Calculated properties

- (112̄0) lanthanum yttrium oxide surface (P3m1), 3.8 Å thin film: optB88-vdW (remark: doubtful: it includes the strain energy of another functional's geometry) surface energy 1.24 J/m²